Computed values

Calculations on the ring-to-chain isomerization of adsorbed C6 on Al-terminated Al$_3$Ti(110) (chain-C6: a chain of bare carbon atoms, ring-C6: a ring of bare carbon atoms) with optB88-vdW//rev-vdW-DF2 (remark: the same calculation in rev-vdW-DF2 missed its lab check; the surface itself rearranges) yield an activation energy from the adsorbed reactant of 1.07 eV.

With r2SCAN+rVV10//rev-vdW-DF2, we obtain for the decomposition of chemisorbed or physisorbed Ti(NH$_3$)Br to surface-bound Ti(NH$_3$) and Br on N/Ti-terminated TiN(100) (remark: the same calculation in rev-vdW-DF2 missed its lab check; the top lies below the separated reactants or products) an activation energy from the adsorbed reactant of 0.95 eV.

Calculations on Hacac* → acac* + H* on the Rh(111) surface (Hacac: acetylacetone (enol), acac: acetylacetonate) with optB88-vdW//rev-vdW-DF2 (remark: the same calculation in rev-vdW-DF2 missed its lab check) yield an activation energy from the adsorbed reactant of 0.82 eV and a transition-state energy referenced to the vapor-phase reactant of -0.75 eV.

With optB88-vdW//rev-vdW-DF2, we obtain for the reaction chain-C6* → 2 CCC* on Al/Ir-terminated IrAl(110) (chain-C6: a chain of bare carbon atoms) (remark: the same calculation in rev-vdW-DF2 missed its lab check) an activation energy from the adsorbed reactant of 1.85 eV.

Calculations on the reaction AlF2* → AlF* + F* on Mo(111) with RPBE//rev-vdW-DF2 yield an activation energy from the adsorbed reactant of 0.50 eV.

Calculations on SiICH₃(ads) → SiCH₃(ads) + I(ads) on Si-terminated PtSi(011) (axes b < a < c) with optB88-vdW//rev-vdW-DF2 (remark: the same calculation in rev-vdW-DF2 missed its lab check) yield an activation energy from the adsorbed reactant of 0.10 eV.

With RPBE//rev-vdW-DF2, we obtain for *CHCH$_2$CH$_2$C → *CCH$_2$CH$_2$C + *H over Ir(211) an activation energy from the adsorbed reactant of 0.39 eV.

Calculations on loss of H from the side group of cyclo[C(C(CH)(CH$_3$))CHCHC(CH$_2$)CHCH]* to the surface, giving cyclo[C(C(C)(CH$_3$))CHCHC(CH$_2$)CHCH]* + H*, on Ru(0001) with RPBE//rev-vdW-DF2 yield an activation energy from the adsorbed reactant of 0.23 eV.